Calculated properties

When a C atom (bonded to 2 F, and to 2 Ru of the surface) of intact adsorbed CF2 on O-precovered Ru(0001) (0.25 ML, hcp sites, 2×2) (coverage 0.99 per nm²) is calculated with r²SCAN ΔSCF on r²SCAN+rVV10 geometries (remark: its lab check passed, but had no case like this; at best metastable, as a reacted form is lower), the core-level C 1s binding energy (from the Fermi level, calibrated to one measured line) is 286.72 eV.
We ran HSE06 ΔSCF on r²SCAN+rVV10 geometries on a C atom (in C11H25HfN3; bonded to 3 H and N; C-N 1.47 Å) of reacted HfCp(NMe2)3 (turned into C11H25HfN3 (with H2 from the slab, on O)) on hydroxylated β-Ga₂O₃(010) at a terminal OH coverage of 5.8 nm⁻² and a bridging OH coverage of 5.8 nm⁻² (coverage 0.73 per nm²) (remark: its lab check passed, but had no case like this; other products may be lower) and found that its core-level C 1s binding energy (from the vacuum level of the adsorbate-free surface, calibrated to one measured line) is 291.78 eV.
We ran r²SCAN ΔSCF on r²SCAN+rVV10 geometries on a C atom (in a molecule with no bond to the surface; bonded to H and 2 C; one of 6 alike) of intact adsorbed benzene on adsorbate-free Cu(111) (coverage 1.14 per nm²) (remark: its lab check passed, but had no case like this; a charge-transfer final state, so the main line may lie higher) and found that its core-level C 1s binding energy (from the Fermi level, calibrated to one measured line) is 284.46 eV.
When a C atom (bonded to H and 2 C, and to Si of the surface) of intact adsorbed pyridine on bare Si(111), with adatoms and rest atoms (2×2) (coverage 0.65 per nm²) is calculated with PBEsol ΔSCF on r²SCAN+rVV10 geometries (remark: the real surface's full reconstruction is left out), the core-level C 1s binding energy (from the vacuum level of the adsorbate-free surface, calibrated to one measured line) is 289.20 eV.
When a C atom (bonded to 3 H and Zn) of intact adsorbed ZnMe2 on hydroxylated (1̄11) surface of monoclinic HfO₂ with 2.3 terminal and 2.3 bridging OH groups per nm² (coverage 0.76 per nm²) is calculated with r²SCAN ΔSCF on r²SCAN+rVV10 geometries (remark: its lab check passed, but had no case like this), the core-level C 1s binding energy (from the vacuum level of the adsorbate-free surface, calibrated to one measured line) is 288.43 eV.
When a C atom (in CO; bonded to O, and to 3 Rh of the surface; one of 2 alike) of the adsorbed product of the step Co(C5H5)(CO)* → Co(C5H5)* + CO* (earlier: CoCp(CO)2 dissociates at its bond to CO) on adsorbate-free Rh(111) (coverage 1.01 per nm²) is calculated with RPBE ΔSCF on r²SCAN+rVV10 geometries (remark: its lab check passed, but had no case like this; may be in another magnetic state; the product may have lower forms), the core-level C 1s binding energy (from the Fermi level, calibrated to one measured line) is 285.23 eV.
We ran PBEsol ΔSCF on r²SCAN+rVV10 geometries on a C atom (in C5HF6O2; bonded to 3 F and C; C-F 1.31 to 1.47 Å, C-C 1.50 Å) of reacted hexafluoroacetylacetone (enol) (split into C5HF6O2 (on Ga and N) and H (on N)) on clean GaN(101̄0) (coverage 1.01 per nm²) (remark: its lab check passed, but had no case like this; other products may be lower; less sure, as electrons probably drifted into a level that the hole pulls down) and found that its core-level C 1s binding energy (from the vacuum level of the adsorbate-free surface, calibrated to one measured line) is 297.15 eV.
We ran HSE06 ΔSCF on r²SCAN+rVV10 geometries on a C atom (bonded to 3 H and O; one of 4 alike) of intact adsorbed Hf(OMe)4 on β-Si₃N₄ (0001) surface holding 6.0 F atoms and 6.0 NH species per nm² (coverage 0.67 per nm²) (remark: its lab check passed, but had no case like this; at best metastable, as a reacted form is lower) and found that its core-level C 1s binding energy (from the vacuum level of the adsorbate-free surface, calibrated to one measured line) is 291.31 eV.
We ran PBEsol ΔSCF on r²SCAN+rVV10 geometries on a C atom (bonded to 2 H, N and C; C-N 1.46 Å, C-C 1.53 Å; one of 3 alike) of intact adsorbed Hf(NEtMe)4 on α-cristobalite SiO₂(101) slab with a surface F density of 4.9 atoms/nm² (coverage 0.61 per nm²) (remark: its lab check passed, but had no case like this) and found that its core-level C 1s binding energy (from the vacuum level of the adsorbate-free surface, calibrated to one measured line) is 291.33 eV.
We ran r²SCAN ΔSCF on r²SCAN+rVV10 geometries on a C atom (in C5H5; bonded to H and 2 C, and to Mo of the surface) of the adsorbed product of the step CoCp2 → Co(C5H5)* + C5H5* on adsorbate-free Mo(110) (coverage 0.89 per nm²) (remark: its lab check passed, but had no case like this; the product may have lower forms) and found that its core-level C 1s binding energy (from the Fermi level, calibrated to one measured line) is 284.06 eV.
When a C atom (in C2H6Al; bonded to 3 H and Al; C-Al 1.99 Å) of the adsorbed product of the step O-H* + AlMe3 → O-AlMe2* + CH4 on (111)-oriented TiN with O on every N site of the next growth layer and H attached to one of every three such O atoms (coverage 1.08 per nm²) is calculated with RPBE ΔSCF on r²SCAN+rVV10 geometries (remark: its lab check passed, but had no case like this; an idealized termination; the product may have lower forms; the hole is probably overscreened in this small cell), the core-level C 1s binding energy (from the Fermi level, calibrated to one measured line) is 284.11 eV.
We ran r²SCAN ΔSCF on r²SCAN+rVV10 geometries on a C atom (bonded to 3 H and Al) of intact adsorbed AlMe2Cl on bare monoclinic-phase ZrO₂ (1̄11) substrate (coverage 0.75 per nm²) (remark: its lab check passed, but had no case like this) and found that its core-level C 1s binding energy (from the vacuum level of the adsorbate-free surface, calibrated to one measured line) is 288.29 eV.